Simulation summary

compound; space group; system; method; result
AlCo₆Si; P4/mmm; -; DFT (r2SCAN); enthalpy of formation -0.24 eV/atom
YB₃O₆ (yttrium metaborate); Ibam; -; diffusion Monte Carlo on cohesion (with LDA's fixed nodes, against r2SCAN); DMC correction to the cohesive energy 0.06 eV/atom
RuS₆Ti₃; R3̄; -; r2SCAN+rVV10; total magnetic moment per atom 0.00 μB per atom
Ba₂CrN₄Sc; P1̄; -; DFT (r2SCAN); enthalpy of formation -1.21 eV/atom
calcite-type aluminum orthoborate; -; compare: mixture; PBEsol against the same mixture relaxed again; PBEsol decomposition energy ΔE_decomp (compound minus competing-phase mixture) 4 meV atom⁻¹
Li₂PtH₆ (lithium hexahydridoplatinate(IV)); Fm3̄m; reaction: emptying_H2; the RPA on a reaction (on r2SCAN's orbitals); mean ΔE_RPA for complete H₂ loss 0.48 eV per molecule
AgAl₂BeLiS₅; P2₁; -; r2SCANh; volume per atom 19.1 Å^3/atom
Ba₃Ni₂O₅; Cmme; -; r2SCAN+U; total magnetic moment per atom 0.00 μB per atom
BaBiIn₂Sb; P2₁/m; -; r2SCAN+rVV10; total magnetic moment per atom 0.00 μB per atom
Fe2P3O10Cl; Pc; -; DFT (r2SCAN); computed direct band gap 2.31 eV
ordered Mo₅Ge₀.₄Si₁.₆; C2/c; spin-restricted; DFT (r2SCAN); enthalpy of formation -0.26 eV/atom
SmMnAlGe; Cmcm; -; DFT (r2SCAN); volume per atom 20.1 Å^3/atom